Relaxed structures from a DFT study of an ordered monolayer of the silanetriol C12H28O3Si (O-H* + R-Si(OH)3 → O-Si(OH)2R* + H2O, R = dodecyl) on hydroxylated monoclinic HfO2(001), with 7.6 bridging OH per nm²; 3.79 molecules per nm², 1 per cell

They can include metastable forms, forms that only their symmetry keeps from distorting, and reference structures, such as a clean host or a free molecule. Many lattices were held, and may come from another functional. Learned potentials proposed many of the starting structures, and made any amorphous part.

A slab (12 C, 30 H, 8 Hf, 20 O and 1 Si atoms), relaxed in rev-vdW-DF2 with the first 9 atoms held:
71
Lattice="5.0895 0 0 0 5.1842 0 0 0 48" pbc="T T F"
H 3.29 1.961 1
O 3.83 1.323 1.472
H 0.564 0.193 1.64
O 4.339 3.885 1.774
O 1.187 0.791 2.099
Hf 2.994 4.966 2.691
Hf 5.069 2.405 2.924
O 1.733 3.437 3.217
O 3.591 1.225 4.028
O 4.037 3.885 4.309
O 0.814 1.646 4.833
Hf 2.464 2.775 5.202
Hf 4.705 0.213 5.657
O 1.307 4.268 5.936
O 3.124 1.326 6.618
O 3.619 3.836 6.876
O 0.368 0.901 7.519
Hf 2.07 4.956 7.826
Hf 4.261 2.368 8.275
O 0.858 3.495 8.582
O 2.684 1.266 9.224
O 3.192 3.962 9.46
O 4.988 1.697 10.184
Hf 1.638 2.777 10.433
Hf 3.767 0.199 10.934
O 0.492 4.361 11.284
O 2.259 1.31 11.766
H 1.091 4.945 11.816
O 2.901 3.651 11.988
O 4.307 1.213 12.873
Si 3.025 2.376 13.124
H 0.111 1.436 13.287
O 1.564 1.981 13.935
H 4.783 3.758 14.152
H 2.333 4.874 14.469
C 3.861 3.315 14.57
H 1.501 2.375 14.825
C 3.019 4.436 15.215
H 4.191 2.596 15.349
H 3.681 0.087 15.513
H 0.829 0.512 16.192
H 1.457 3.262 16.257
C 2.203 4.06 16.457
C 1.442 0.083 17.009
H 2.869 3.642 17.237
H 2.17 0.868 17.291
H 4.366 1.513 17.885
H 4.868 4.211 17.899
C 0.531 4.965 18.196
C 4.918 1.033 18.719
H 0.589 1.772 19.038
H 1.117 4.502 19.015
H 3.173 0.055 19.548
H 2.763 2.55 19.587
C 3.954 0.768 19.874
C 3.298 2.038 20.413
H 4.498 0.261 20.696
H 4.085 2.745 20.741
H 1.531 1.092 21.23
H 1.169 3.592 21.3
C 2.327 1.784 21.565
C 1.695 3.061 22.118
H 2.857 1.257 22.383
H 2.493 3.748 22.458
H 5.005 2.134 22.922
H 4.673 4.66 23.021
C 0.717 2.812 23.267
C 0.105 4.1 23.816
H 1.242 2.274 24.079
H 0.882 4.765 24.227
H 4.465 3.897 24.616

A slab (12 C, 30 H, 8 Hf, 20 O and 1 Si atoms), relaxed in rev-vdW-DF2 with the first 9 atoms held:
71
Lattice="5.0895 0 0 0 5.1842 0 0 0 48" pbc="T T F"
H 3.29 1.961 1
O 3.83 1.323 1.472
H 0.564 0.193 1.64
O 4.339 3.885 1.774
O 1.187 0.791 2.099
Hf 2.994 4.966 2.691
Hf 5.069 2.405 2.924
O 1.733 3.437 3.217
O 3.591 1.225 4.028
O 4.037 3.885 4.312
O 0.814 1.647 4.835
Hf 2.462 2.775 5.203
Hf 4.703 0.215 5.657
O 1.308 4.269 5.941
O 3.13 1.333 6.61
O 3.623 3.848 6.887
O 0.366 0.895 7.526
Hf 2.066 4.952 7.834
Hf 4.278 2.381 8.266
O 0.886 3.472 8.587
O 2.706 1.282 9.198
O 3.182 3.967 9.492
O 4.977 1.716 10.186
Hf 1.654 2.742 10.481
Hf 3.742 0.229 10.897
O 0.488 4.345 11.259
H 1.14 5.058 11.575
O 2.133 1.156 11.695
O 2.995 3.63 12.046
O 4.498 1.365 12.836
H 0.386 1.504 12.796
Si 3.569 2.754 13.334
H 4.749 4.627 13.816
H 1.799 1.271 14.059
O 4.653 3.71 14.141
C 2.37 2.064 14.572
H 1.639 2.841 14.858
H 3.802 0.722 15.55
C 2.988 1.417 15.827
H 1.398 5.152 15.857
H 3.442 2.187 16.478
C 1.907 0.637 16.581
H 1.127 1.342 16.931
H 3.174 4.27 17.403
H 0.739 3.587 17.54
C 2.385 4.964 17.751
C 1.22 4.173 18.349
H 2.852 0.414 18.53
H 0.446 4.883 18.701
H 2.349 2.505 19.148
H 4.979 1.929 19.198
C 1.588 3.23 19.492
C 0.367 2.485 20.03
H 2.063 3.804 20.312
H 4.701 3.223 20.366
H 4.029 0.258 20.841
H 1.408 0.767 20.842
C 0.664 1.517 21.174
C 4.498 0.81 21.681
H 3.754 1.569 21.99
H 1.141 2.066 22.01
H 2.987 3.821 22.5
H 0.378 4.252 22.529
C 4.744 5.029 22.84
C 3.462 4.363 23.34
H 2.741 5.146 23.639
H 0.135 0.388 23.677
H 4.398 2.601 24.225
C 3.692 3.401 24.505
H 2.754 2.922 24.828
H 4.117 3.929 25.374

A slab (12 C, 30 H, 8 Hf, 20 O and 1 Si atoms), relaxed in rev-vdW-DF2 with the first 9 atoms held:
71
Lattice="5.0895 0 0 0 5.1842 0 0 0 48" pbc="T T F"
H 3.29 1.961 1
O 3.83 1.323 1.472
H 0.564 0.193 1.64
O 4.339 3.885 1.774
O 1.187 0.791 2.099
Hf 2.994 4.966 2.691
Hf 5.069 2.405 2.924
O 1.733 3.437 3.217
O 3.591 1.225 4.028
O 4.037 3.885 4.309
O 0.815 1.645 4.833
Hf 2.464 2.775 5.202
Hf 4.705 0.213 5.656
O 1.307 4.268 5.936
O 3.124 1.326 6.618
O 3.619 3.836 6.877
O 0.368 0.902 7.519
Hf 2.069 4.956 7.826
Hf 4.262 2.368 8.276
O 0.858 3.495 8.582
O 2.684 1.266 9.222
O 3.192 3.961 9.462
O 4.988 1.696 10.185
Hf 1.639 2.776 10.434
Hf 3.765 0.199 10.933
O 0.488 4.358 11.287
O 2.264 1.311 11.763
H 1.086 4.931 11.83
O 2.895 3.653 11.992
O 4.305 1.214 12.881
Si 3.029 2.38 13.127
H 0.113 1.433 13.291
O 1.572 1.956 13.937
H 4.644 3.973 14.171
C 3.845 3.33 14.587
H 2.28 4.841 14.721
H 1.459 2.429 14.784
H 4.34 2.615 15.274
C 2.872 4.195 15.398
H 2.133 3.552 15.926
H 4.201 0.608 16.019
H 1.782 1.198 16.524
C 3.495 5.079 16.483
H 4.096 4.459 17.178
C 2.405 0.643 17.252
H 1.718 5.089 17.71
H 3.586 2.346 17.897
H 1.144 2.892 18.178
C 2.878 1.613 18.331
C 1.699 2.348 18.97
H 3.446 1.065 19.109
H 0.984 1.603 19.371
H 2.798 4.07 19.695
H 0.338 4.593 19.835
C 2.073 3.327 20.079
C 0.853 4.048 20.653
H 2.597 2.785 20.891
H 0.123 3.299 21.015
H 1.911 0.588 21.425
H 4.534 1.103 21.508
C 1.178 5.024 21.782
C 5.032 0.552 22.331
H 1.681 4.479 22.606
H 4.298 4.983 22.675
H 0.977 2.274 23.126
H 3.568 2.765 23.211
C 0.249 1.52 23.473
C 4.089 2.215 24.012
H 0.75 0.969 24.291
H 3.375 1.483 24.424
H 4.332 2.936 24.809

A slab (4 H, 8 Hf and 18 O atoms), relaxed in rev-vdW-DF2 with the first 9 atoms held:
30
Lattice="5.0895 0 0 0 5.1842 0 0 0 48" pbc="T T F"
H 3.29 1.961 1
O 3.83 1.323 1.472
H 0.564 0.193 1.64
O 4.339 3.885 1.774
O 1.187 0.791 2.099
Hf 2.994 4.966 2.691
Hf 5.069 2.405 2.924
O 1.733 3.437 3.217
O 3.591 1.225 4.028
O 4.036 3.887 4.312
O 0.814 1.642 4.838
Hf 2.464 2.77 5.204
Hf 4.698 0.216 5.66
O 1.298 4.257 5.95
O 3.127 1.325 6.604
O 3.624 3.834 6.88
O 0.359 0.898 7.542
Hf 2.056 4.944 7.826
Hf 4.284 2.395 8.283
O 0.861 3.501 8.633
O 2.709 1.274 9.184
O 3.172 3.941 9.446
O 4.998 1.754 10.283
Hf 1.677 2.756 10.554
Hf 3.75 0.205 10.805
O 0.494 4.405 11.347
O 2.39 1.281 11.738
H 1.127 5.034 11.79
O 2.933 3.834 12.002
H 3.442 3.187 12.52
